At the r²SCAN level, Ga4GeO4 (space group I-4) shows an average electron effective mass of 0.16 m0.